Simulation summary

| Compound | Space group | Method | Remark | Maximum local magnetic moment [μB] | μ_0M [T] | Lowest energy among non-FM spin configurations, referenced to FM [meV per magnetic atom] |
|---|---|---|---|---|---|---|
| Mg7 Mn2 O12 V3 | P-1, #2 | r2SCAN+U | - | 4.19 | 0.00 | -143 |
| Cr2 Mn1 Na2 Se6 | C2/m, #12 | r2SCAN meta-GGA | the magnetic order is undecided | 3.38 | 0.43 | 0.0 |